Relaxed structures from a DFT study of interstitial N at the coincidence interface of tetragonal MoSi2(110) with O-terminated α-quartz SiO2(0001)

They can include metastable forms and reference structures, such as a clean host or a free molecule. Learned potentials proposed many of the starting structures, and made any amorphous part.

A periodic cell (Mo47O84Si129), relaxed in r2SCAN with the first 48 atoms held:
260
Lattice="13.5521 0 0 6.7438 11.755 0 -0.2335 0.089 22.9267" pbc="T T T"
Si 16.516 5.208 0.252
Si 14.206 8.975 0.281
Si 16.353 10.419 0.336
Si 7.395 2.476 0.444
Si 11.933 5.32 0.374
Si 7.378 5.059 0.493
Si 9.69 6.48 0.521
Si 7.354 10.395 0.459
Si 11.919 10.469 0.474
Mo 9.691 11.632 0.635
Si 2.939 2.711 0.666
Mo 9.672 3.852 0.741
Mo 14.16 3.919 0.703
Mo 7.372 7.801 0.739
Mo 16.52 7.82 0.676
Mo 18.681 11.581 0.721
Si 5.207 1.284 0.845
Mo 5.17 3.839 0.82
Si 14.221 6.475 0.783
Mo 11.906 7.844 0.814
Mo 14.148 11.671 0.774
Si 9.551 1.259 0.918
Si 5.196 6.381 0.853
Si 9.777 9.135 0.862
Si 18.684 9.075 0.961
Si 13.561 1.619 1.105
Si 11.735 5.017 20.385
Si 16.52 6.663 20.63
Si 7.005 3.799 20.745
Si 12.997 10.16 20.708
Si 10.858 0.272 20.845
Si 2.146 1.629 20.866
O 11.549 3.495 20.899
Si 7.978 8.313 20.953
O 2.802 5.294 21.49
O 13.618 8.91 21.526
O 2.365 0.235 21.636
O 16.378 7.924 21.607
O 7.434 2.557 21.688
O 6.739 5.064 21.739
O 11.591 6.006 21.662
O 17.234 10.795 21.851
O 12.468 11.173 21.883
O 11.331 1.356 22
O 8.478 7.139 22.009
O 7.2 9.367 21.969
O 1.94 2.75 22.056
Si 11.523 3.014 22.494
Si 4.029 0.562 2.943
Mo 1.8 1.884 2.882
Si 8.575 3.205 2.909
Si 13.049 3.307 2.926
Si 6.303 4.482 2.927
Si 10.806 4.502 2.855
Si 15.311 4.53 2.896
Mo 8.555 5.828 2.937
Si 10.82 7.131 2.939
Si 15.355 7.148 2.922
Si 8.514 8.411 2.935
Si 13.061 8.454 2.914
Si 8.55 11.036 2.891
Si 13.07 11.02 2.902
Si 17.549 11.033 2.888
Si 8.533 0.552 3.007
Mo 6.289 1.892 3.009
Mo 10.834 1.871 2.985
Si 4.048 3.23 2.964
Mo 4.037 5.831 3.01
Mo 13.074 5.841 2.959
Si 6.311 7.117 2.977
Si 17.536 8.421 3.021
Mo 6.295 9.727 3.016
Mo 10.786 9.745 3.018
Mo 15.326 9.729 3.006
Si 13.071 0.472 3.067
Si 5.187 1.246 5.187
Si 0.67 1.256 5.212
Si 9.716 1.257 5.204
Si 2.892 2.546 5.188
Si 7.434 2.551 5.222
Si 11.94 2.557 5.215
Mo 14.202 3.845 5.191
Mo 5.165 3.859 5.225
Mo 9.692 3.858 5.204
Si 7.441 5.165 5.191
Si 11.941 5.168 5.206
Si 16.451 5.17 5.227
Si 5.147 6.463 5.212
Si 9.662 6.451 5.177
Si 14.178 6.466 5.182
Mo 7.419 7.767 5.235
Mo 11.934 7.768 5.217
Mo 16.449 7.77 5.249
Si 5.164 9.083 5.243
Si 9.677 9.083 5.202
Si 14.201 9.092 5.194
Si 7.407 10.365 5.247
Si 11.928 10.381 5.224
Si 16.431 10.375 5.211
Mo 9.647 11.71 5.205
Mo 14.179 11.696 5.233
Mo 18.701 11.689 5.24
Si 4.031 0.575 7.421
Si 10.805 7.111 7.444
Si 8.568 0.608 7.463
Si 13.053 0.604 7.471
Mo 1.769 1.901 7.455
Mo 6.302 1.896 7.462
Mo 10.811 1.925 7.459
Si 4.048 3.213 7.458
Si 8.577 3.21 7.502
Si 13.061 3.198 7.527
Si 6.292 4.503 7.479
Si 10.814 4.484 7.527
Si 15.318 4.496 7.521
Mo 4.018 5.823 7.471
Mo 8.553 5.792 7.477
Mo 13.077 5.803 7.478
Si 6.289 7.119 7.498
Si 15.322 7.138 7.451
Si 8.544 8.405 7.49
Si 13.057 8.431 7.475
Mo 6.275 9.708 7.496
Mo 10.79 9.726 7.455
Mo 15.31 9.748 7.484
Si 8.513 11.022 7.485
Si 13.05 11.049 7.5
Si 17.579 11.048 7.505
Si 17.608 8.459 7.554
Si 5.119 1.259 9.637
Si 2.922 2.451 9.65
Mo 5.141 3.856 9.61
Mo 9.585 11.666 9.639
Si 9.787 1.279 9.724
Si 14.136 1.254 9.675
Si 7.371 2.566 9.733
Si 7.457 5.1 9.727
Si 12.037 5.076 9.75
Si 9.719 6.437 9.684
Si 5.134 6.467 9.736
Si 14.181 6.462 9.704
Mo 7.452 7.716 9.728
Mo 11.955 7.751 9.655
Mo 16.438 7.836 9.709
Si 9.726 9.039 9.732
Mo 14.126 11.74 9.694
Mo 18.695 11.686 9.652
Mo 14.293 3.81 9.792
Mo 9.73 3.853 9.78
Si 2.954 5.237 9.751
Si 14.187 9.148 9.768
Si 7.366 10.327 9.777
Si 11.841 10.371 9.753
Si 16.405 10.477 9.753
Mo 5.125 9.133 10.215
Mo 11.943 2.504 10.796
Si 6.746 0.549 11.917
O 10.038 3.68 11.935
Si 15.599 3.947 11.87
Si 7.628 6.732 11.925
Si 16.648 8.736 11.938
Si 8.933 11.388 11.903
Si 12.278 7.593 11.981
O 3.502 3.248 12.331
O 5.402 1.303 12.499
O 18.251 8.813 12.537
O 12.475 1.997 12.601
O 0.851 0.072 12.725
O 8.743 5.866 12.735
O 13.574 7 12.774
O 9.623 10.26 12.83
O 6.327 6.693 12.946
O 15.767 9.653 12.94
O 15.295 4.948 13.12
O 7.626 0.222 13.243
Si 9.423 4.444 13.215
O 11.306 8.142 13.161
Si 4.497 2.392 13.313
Si 13.385 1.049 13.546
Si 5.55 7.93 13.646
Si 14.343 6.051 13.838
Si 10.475 9.352 13.838
O 5.552 3.368 14.049
O 8.232 3.62 14.015
Si 15.243 10.806 13.951
O 3.508 1.595 14.317
O 10.606 4.825 14.268
O 6.691 8.876 14.305
O 12.408 0.147 14.477
O 14.392 1.913 14.499
O 11.568 10.328 14.518
O 16.518 11.489 14.627
O 13.222 5.291 14.701
O 15.334 6.987 14.713
O 4.449 7.363 14.671
O 9.391 8.671 14.81
Si 6.904 3.507 14.955
O 14.234 10.103 14.993
Si 2.238 1.805 15.318
Si 11.756 5.1 15.364
Si 7.888 8.694 15.401
Si 17.875 11.753 15.455
Si 16.695 7.082 15.591
Si 12.749 10.236 15.625
O 6.981 2.215 15.941
O 6.701 4.835 15.853
O 2.429 3.201 16.082
O 7.657 7.277 16.093
O 11.401 6.452 16.19
O 2.256 0.535 16.316
O 10.896 1.36 16.281
O 3.37 5.678 16.346
O 11.889 3.832 16.354
O 7.806 9.912 16.437
O 18.112 10.49 16.442
O 12.488 8.9 16.461
O 12.661 11.581 16.499
O 16.547 8.328 16.61
Si 7.26 5.943 16.882
Si 6.546 1.181 17.113
Si 2.7 4.414 17.105
Si 11.31 2.602 17.22
Si 11.946 7.583 17.21
Si 8.462 11.111 17.284
Si 17.337 9.476 17.447
O 8.612 5.373 17.553
O 14.828 4.875 17.714
O 7.902 0.774 17.912
O 6.102 6.338 17.939
O 9.988 3.123 17.995
O 13.225 7.014 18.007
O 5.384 1.807 18.055
O 10.711 8.07 18.146
O 12.464 2.084 18.232
O 3.739 3.905 18.222
O 9.692 10.547 18.183
O 7.25 11.681 18.168
O 16.238 10.343 18.272
O 4.905 8.74 18.364
Si 9.348 4.458 18.653
Si 14.169 5.937 18.748
Si 5.557 7.403 19.038
Si 15.332 11.506 18.962
Si 13.239 0.955 19.087
Si 4.534 2.772 19.051
Si 10.345 9.351 19.073
O 10.563 5.318 19.302
O 15.377 6.708 19.475
O 8.222 4.056 19.727
O 13.213 5.123 19.754
O 11.719 9.816 19.776
O 14.137 10.84 19.803
O 9.576 0.616 19.933
O 3.432 1.95 19.917
O 4.432 6.675 19.917
O 6.864 7.812 19.914
O 18.898 11.813 19.909
O 0.758 1.686 20.041
O 5.611 3.503 19.995
O 9.247 8.913 20.184

A slab (Mo47NO84Si129, net moment 1.7 μB), relaxed in r2SCAN with the first 48 atoms held:
261
Lattice="13.5521 0 0 6.7438 11.755 0 0 0 35.76" pbc="T T F"
Si 11.735 5.017 15.068
Si 16.52 6.663 15.313
Si 7.005 3.799 15.428
Si 12.997 10.16 15.391
Si 10.858 0.272 15.528
Si 2.146 1.629 15.549
O 11.549 3.495 15.582
Si 7.978 8.313 15.636
O 16.354 5.294 16.173
O 13.618 8.91 16.209
O 2.365 0.235 16.319
O 11.591 6.006 16.345
O 16.378 7.924 16.29
O 7.434 2.557 16.372
O 6.739 5.064 16.422
O 17.234 10.795 16.534
O 12.468 11.173 16.567
O 11.331 1.356 16.683
O 1.94 2.75 16.739
O 8.478 7.139 16.692
O 7.2 9.367 16.652
Si 11.523 3.014 17.177
Si 16.282 5.297 17.862
Si 13.972 9.064 17.891
Si 16.12 10.508 17.946
Si 11.7 5.409 17.984
Si 7.162 2.565 18.054
Si 7.144 5.148 18.103
Si 9.457 6.569 18.131
Si 7.121 10.484 18.069
Si 11.685 10.558 18.084
Mo 9.457 11.721 18.245
Si 2.705 2.8 18.276
Mo 13.926 4.008 18.313
Mo 7.139 7.89 18.349
Mo 16.287 7.909 18.286
Mo 18.447 11.67 18.331
Mo 7.171 0.005 18.384
Mo 4.936 3.928 18.43
Mo 9.439 3.941 18.351
Si 13.987 6.564 18.393
Mo 11.673 7.933 18.424
Si 9.317 1.348 18.528
Si 4.974 1.372 18.454
Si 4.962 6.47 18.463
Si 9.544 9.224 18.472
Si 18.451 9.164 18.571
Si 13.327 1.708 18.715
O 4.018 2.939 6.502
O 4.985 1.685 6.691
O 5.427 7.743 6.85
O 13.774 0.626 6.863
O 8.921 5.309 6.885
O 11.011 8.505 6.968
O 15.117 11.379 7.108
O 15.072 5.351 7.188
O 7.621 11.169 7.71
Si 4.43 2.478 7.996
O 8.365 6.202 8.11
O 17.592 9.546 8.068
O 11.447 7.614 8.239
O 15.63 4.367 8.333
Si 5.091 8.265 8.333
Si 9.084 4.775 8.403
O 16.232 9.177 8.428
Si 13.541 0.548 8.46
Si 10.575 8.975 8.454
Si 15.374 10.638 8.483
Si 14.599 5.572 8.722
O 5.461 3.343 8.872
O 3.412 1.699 8.963
O 8.156 3.584 8.963
O 9.07 8.891 8.957
O 12.115 0.214 9.078
O 10.511 4.7 9.114
O 6.392 8.837 9.111
O 13.118 5.208 9.178
O 11.34 10.195 9.187
O 4.343 7.208 9.31
O 14.037 10.129 9.26
O 14.304 1.577 9.436
O 16.222 11.61 9.484
O 15.194 6.768 9.618
Si 6.764 3.544 9.796
Si 7.78 8.752 9.907
Si 11.767 5.089 10.046
Si 2.236 1.771 10.059
Si 12.685 10.218 10.106
Si 10.92 0.047 10.151
Si 16.655 7.013 10.31
O 6.629 4.954 10.574
O 7.829 7.358 10.728
O 6.846 2.319 10.841
O 2.297 3.209 10.776
O 11.475 6.479 10.827
O 10.85 1.417 11
O 7.869 9.995 10.951
O 12.664 11.575 10.994
O 2.448 0.577 11.138
O 11.972 3.875 11.104
O 3.407 5.647 11.137
O 12.583 8.93 11.082
O 17.996 10.538 11.127
O 16.548 8.273 11.331
Si 7.287 6.071 11.529
Si 6.498 1.085 11.808
Si 2.72 4.361 11.815
Si 12.041 7.617 11.829
Si 11.324 2.637 11.919
Si 8.5 11.104 11.93
Si 17.296 9.47 12.122
O 8.595 5.429 12.245
O 14.881 4.82 12.504
O 7.883 0.681 12.561
O 6.134 6.5 12.576
O 13.292 7.008 12.642
O 10.004 3.185 12.69
O 3.802 3.752 12.84
O 10.806 8.07 12.795
O 7.252 11.657 12.806
O 5.364 1.558 12.876
O 12.453 2.071 12.94
O 9.653 10.47 12.882
O 16.197 10.278 13.007
O 18.444 8.817 13.077
Si 9.337 4.507 13.335
Si 14.187 5.936 13.438
Si 15.329 11.478 13.646
Si 13.249 0.924 13.744
Si 4.569 2.668 13.742
Si 5.538 7.471 13.714
Si 10.366 9.305 13.742
O 10.548 5.353 14.018
O 15.356 6.734 14.197
O 8.23 4.088 14.431
O 13.206 5.149 14.447
O 11.713 9.81 14.479
O 14.145 10.863 14.539
O 12.171 0.048 14.615
O 9.581 0.607 14.608
O 4.424 6.691 14.58
O 6.828 7.838 14.639
O 14.324 1.653 14.71
O 3.457 1.943 14.67
O 5.636 3.469 14.654
O 9.278 8.839 14.867
Mo 1.568 1.972 20.505
Si 8.34 3.293 20.518
Si 12.813 3.396 20.529
Si 6.068 4.568 20.544
Si 10.57 4.592 20.461
Si 15.077 4.618 20.504
Si 10.583 7.22 20.545
Si 15.121 7.236 20.526
Si 8.28 8.5 20.544
Si 12.828 8.547 20.521
Si 8.318 11.127 20.501
Si 12.836 11.111 20.513
Si 17.315 11.126 20.495
Si 8.298 0.643 20.617
Si 3.799 0.655 20.556
Mo 6.056 1.976 20.63
Mo 10.599 1.962 20.6
Si 3.818 3.318 20.576
Mo 3.803 5.921 20.622
Mo 8.318 5.917 20.558
Mo 12.838 5.934 20.574
Si 6.077 7.204 20.585
Si 17.302 8.511 20.628
Mo 6.064 9.818 20.625
Mo 10.553 9.837 20.637
Mo 15.093 9.82 20.623
Si 12.838 0.566 20.676
Mo 2.674 0.045 22.834
Mo 11.725 0.027 22.848
Si 4.952 1.337 22.814
Si 9.479 1.343 22.805
Si 13.991 1.354 22.817
Si 2.669 2.641 22.797
Si 7.19 2.634 22.842
Si 11.708 2.648 22.835
Mo 4.934 3.943 22.849
Mo 9.456 3.942 22.824
Mo 13.97 3.937 22.8
Si 7.203 5.254 22.811
Si 11.707 5.26 22.807
Si 16.224 5.256 22.833
Si 4.916 6.545 22.819
Si 9.428 6.542 22.791
Si 13.949 6.564 22.788
Mo 11.695 7.868 22.827
Si 9.441 9.173 22.809
Si 13.966 9.182 22.799
Si 18.486 9.172 22.836
Si 7.178 10.462 22.845
Si 11.7 10.481 22.841
Si 16.2 10.467 22.81
Mo 7.207 0.031 22.866
Mo 7.178 7.862 22.854
Mo 16.219 7.863 22.86
Mo 12.856 5.912 25.047
Si 3.789 0.661 25.075
Si 8.326 0.69 25.12
Si 12.833 0.693 25.077
Mo 1.562 1.998 25.06
Mo 6.058 1.984 25.125
Mo 10.595 2.007 25.096
Si 3.816 3.298 25.138
Si 8.336 3.307 25.062
Si 6.042 4.578 25.113
Si 10.571 4.591 25.122
Si 15.096 4.604 25.07
Mo 3.789 5.889 25.085
Mo 8.325 5.884 25.09
Si 6.045 7.196 25.117
Si 10.583 7.216 25.066
Si 15.092 7.24 25.066
Si 8.308 8.485 25.088
Si 12.818 8.521 25.069
Si 17.369 8.52 25.119
Mo 6.028 9.819 25.108
Mo 10.558 9.826 25.069
Mo 15.084 9.838 25.101
Si 8.297 11.12 25.091
Si 12.834 11.145 25.148
Si 17.356 11.13 25.086
Si 12.815 3.31 25.167
Si 13.959 1.49 27.199
Mo 11.707 7.873 27.213
Mo 11.783 0.027 27.306
Mo 7.227 0.077 27.336
Si 4.887 1.175 27.35
Si 9.537 1.383 27.33
Si 2.684 2.467 27.338
Si 7.245 2.682 27.303
Mo 13.972 4.014 27.298
Si 7.137 5.199 27.35
Si 13.92 6.616 27.316
Mo 7.134 7.783 27.263
Mo 16.235 7.986 27.268
Si 9.478 9.142 27.332
Si 7.189 10.239 27.332
Si 16.235 10.639 27.303
Mo 9.325 11.722 27.284
Mo 4.923 3.878 27.378
Mo 9.502 4.006 27.367
Si 11.739 5.34 27.355
Si 16.186 5.463 27.353
Si 4.892 6.528 27.407
Si 9.48 6.645 27.354
Si 13.909 9.251 27.351
Si 11.608 10.425 27.368
Mo 18.419 9.158 27.667
Mo 11.74 2.662 27.829
N 10.918 4.16 28.886
Si 0.361 0.079 29.061
Si 2.645 3.944 29.075
Si 5.986 2.095 29.186
Si 8.28 5.971 29.231
Si 15.448 9.469 29.23
Si 12.487 4.516 29.618

A slab (Mo47NO84Si129, net moment 1.7 μB), relaxed in r2SCAN with the first 48 atoms held:
261
Lattice="13.5521 0 0 6.7438 11.755 0 0 0 35.76" pbc="T T F"
Si 11.735 5.017 15.068
Si 16.52 6.663 15.313
Si 7.005 3.799 15.428
Si 12.997 10.16 15.391
Si 10.858 0.272 15.528
Si 2.146 1.629 15.549
O 11.549 3.495 15.582
Si 7.978 8.313 15.636
O 16.354 5.294 16.173
O 13.618 8.91 16.209
O 2.365 0.235 16.319
O 11.591 6.006 16.345
O 16.378 7.924 16.29
O 7.434 2.557 16.372
O 6.739 5.064 16.422
O 17.234 10.795 16.534
O 12.468 11.173 16.567
O 11.331 1.356 16.683
O 1.94 2.75 16.739
O 8.478 7.139 16.692
O 7.2 9.367 16.652
Si 11.523 3.014 17.177
Si 16.282 5.297 17.862
Si 13.972 9.064 17.891
Si 16.12 10.508 17.946
Si 11.7 5.409 17.984
Si 7.162 2.565 18.054
Si 7.144 5.148 18.103
Si 9.457 6.569 18.131
Si 7.121 10.484 18.069
Si 11.685 10.558 18.084
Mo 9.457 11.721 18.245
Si 2.705 2.8 18.276
Mo 13.926 4.008 18.313
Mo 7.139 7.89 18.349
Mo 16.287 7.909 18.286
Mo 18.447 11.67 18.331
Mo 7.171 0.005 18.384
Mo 4.936 3.928 18.43
Mo 9.439 3.941 18.351
Si 13.987 6.564 18.393
Mo 11.673 7.933 18.424
Si 9.317 1.348 18.528
Si 4.974 1.372 18.454
Si 4.962 6.47 18.463
Si 9.544 9.224 18.472
Si 18.451 9.164 18.571
Si 13.327 1.708 18.715
O 4.015 2.942 6.503
O 4.982 1.687 6.688
O 5.43 7.737 6.85
O 13.778 0.624 6.862
O 8.919 5.311 6.886
O 11.01 8.506 6.965
O 15.116 11.376 7.111
O 15.076 5.348 7.189
O 7.628 11.169 7.71
Si 4.433 2.481 7.995
O 8.367 6.205 8.112
O 17.596 9.545 8.066
O 11.451 7.615 8.235
O 15.635 4.367 8.337
Si 5.095 8.264 8.332
Si 9.087 4.778 8.403
O 16.237 9.177 8.43
Si 13.547 0.547 8.46
Si 10.579 8.976 8.452
Si 15.378 10.637 8.485
Si 14.603 5.572 8.723
O 5.469 3.345 8.867
O 3.42 1.703 8.967
O 8.163 3.587 8.967
O 9.077 8.892 8.962
O 12.122 0.212 9.081
O 10.517 4.705 9.11
O 6.397 8.838 9.106
O 13.123 5.208 9.181
O 11.347 10.197 9.181
O 4.348 7.21 9.313
O 14.044 10.126 9.267
O 14.31 1.578 9.435
O 16.228 11.611 9.482
O 15.198 6.77 9.616
Si 6.768 3.547 9.796
Si 7.783 8.754 9.907
Si 11.77 5.091 10.046
Si 2.241 1.771 10.06
Si 12.688 10.221 10.106
Si 10.925 0.046 10.152
Si 16.658 7.014 10.311
O 6.63 4.958 10.572
O 7.83 7.362 10.731
O 6.848 2.325 10.843
O 2.298 3.208 10.779
O 11.478 6.482 10.827
O 7.868 9.999 10.949
O 10.854 1.417 11.001
O 12.666 11.58 10.99
O 2.453 0.576 11.138
O 11.971 3.877 11.104
O 3.409 5.646 11.135
O 12.579 8.936 11.085
O 17.999 10.537 11.127
O 16.549 8.272 11.334
Si 7.287 6.074 11.529
Si 6.497 1.089 11.807
Si 2.719 4.364 11.816
Si 12.039 7.62 11.831
Si 11.323 2.639 11.919
Si 8.499 11.106 11.93
Si 17.296 9.47 12.123
O 8.594 5.432 12.247
O 14.877 4.826 12.498
O 7.88 0.684 12.563
O 6.132 6.501 12.575
O 13.291 7.013 12.645
O 10 3.187 12.686
O 3.796 3.757 12.847
O 10.803 8.071 12.795
O 7.25 11.663 12.802
O 5.36 1.562 12.872
O 12.45 2.076 12.944
O 9.649 10.47 12.884
O 16.195 10.281 13.003
O 18.442 8.819 13.081
Si 9.336 4.508 13.334
Si 14.186 5.939 13.437
Si 15.328 11.48 13.645
Si 13.247 0.926 13.744
Si 4.567 2.67 13.743
Si 5.538 7.473 13.715
Si 10.364 9.306 13.743
O 10.549 5.351 14.017
O 15.358 6.734 14.196
O 8.23 4.089 14.431
O 13.206 5.15 14.447
O 11.713 9.812 14.478
O 14.146 10.862 14.539
O 12.172 0.049 14.615
O 9.581 0.608 14.608
O 4.425 6.691 14.582
O 6.829 7.838 14.638
O 14.325 1.654 14.709
O 3.458 1.942 14.671
O 5.636 3.469 14.653
O 9.279 8.839 14.869
Mo 1.566 1.972 20.505
Si 8.338 3.29 20.512
Si 12.811 3.396 20.532
Si 6.066 4.568 20.538
Si 10.572 4.592 20.459
Si 15.076 4.617 20.503
Mo 8.318 5.917 20.548
Si 10.586 7.222 20.543
Si 15.121 7.239 20.521
Si 8.281 8.504 20.544
Si 12.829 8.55 20.524
Si 8.316 11.129 20.502
Si 12.838 11.11 20.518
Si 17.314 11.127 20.503
Si 8.299 0.641 20.624
Si 3.797 0.654 20.557
Mo 6.055 1.972 20.63
Mo 10.597 1.961 20.607
Si 3.814 3.318 20.572
Mo 3.801 5.924 20.616
Mo 12.836 5.934 20.568
Si 6.077 7.208 20.581
Si 17.302 8.515 20.625
Mo 6.064 9.823 20.628
Mo 10.554 9.838 20.638
Mo 15.094 9.822 20.633
Si 12.834 0.57 20.685
Mo 2.67 0.046 22.837
Si 4.95 1.332 22.813
Si 9.479 1.339 22.827
Si 13.988 1.354 22.828
Si 2.665 2.641 22.799
Si 7.191 2.627 22.835
Si 11.708 2.645 22.843
Mo 4.931 3.943 22.833
Mo 9.455 3.94 22.807
Mo 13.972 3.94 22.795
Si 7.202 5.253 22.788
Si 11.717 5.263 22.816
Si 16.223 5.257 22.827
Si 9.429 6.545 22.768
Si 4.918 6.553 22.804
Si 13.95 6.566 22.765
Mo 7.181 7.864 22.846
Mo 11.7 7.872 22.824
Si 9.439 9.178 22.813
Si 13.966 9.181 22.822
Si 18.49 9.182 22.835
Si 16.201 10.47 22.837
Mo 7.21 0.02 22.881
Mo 11.722 0.031 22.867
Mo 16.218 7.869 22.854
Si 7.177 10.464 22.861
Si 11.701 10.477 22.851
Si 10.565 4.59 25.046
Mo 12.841 5.896 25.033
Si 10.583 7.221 25.036
Si 15.079 7.214 25.03
Si 3.784 0.655 25.066
Si 12.826 0.682 25.104
Mo 1.557 1.997 25.071
Mo 6.054 1.976 25.102
Mo 10.597 2.005 25.118
Si 3.81 3.293 25.13
Si 8.341 3.302 25.055
Si 6.042 4.566 25.065
Si 15.086 4.621 25.067
Mo 3.801 5.897 25.058
Mo 8.311 5.89 25.052
Si 6.062 7.203 25.116
Si 8.306 8.484 25.101
Si 12.829 8.494 25.117
Si 17.397 8.54 25.066
Mo 6.042 9.815 25.114
Mo 10.55 9.825 25.074
Si 8.288 11.121 25.116
Si 8.332 0.682 25.158
Si 12.82 3.309 25.177
Mo 15.09 9.82 25.157
Si 12.832 11.132 25.163
Si 17.352 11.132 25.161
Si 13.859 1.586 27.203
Si 7.26 2.679 27.24
Si 7.108 5.192 27.244
Si 11.667 5.298 27.191
Mo 11.667 7.854 27.206
Mo 16.336 7.906 27.178
Mo 11.779 0.054 27.344
Si 4.866 1.185 27.301
Mo 9.463 4.008 27.269
Mo 14.011 4.077 27.306
Si 16.207 5.433 27.278
Si 9.466 6.602 27.265
Mo 7.148 7.741 27.302
Si 9.455 9.131 27.34
Mo 9.315 11.727 27.295
Mo 7.19 0.101 27.36
Si 9.586 1.419 27.443
Si 2.666 2.467 27.352
Mo 4.925 3.853 27.363
Si 4.913 6.508 27.37
Si 13.811 9.3 27.444
Si 7.161 10.215 27.369
Si 11.57 10.431 27.398
Si 16.198 10.643 27.451
Mo 18.372 9.132 27.804
Si 13.796 6.691 27.922
Mo 11.728 2.83 27.996
N 14.685 8.181 28.579
Si 0.431 0.123 29.005
Si 6.05 2.034 29.118
Si 2.724 3.971 29.071
Si 8.36 5.752 29.13
Si 12.718 4.917 29.356
Si 16.033 9.114 29.453
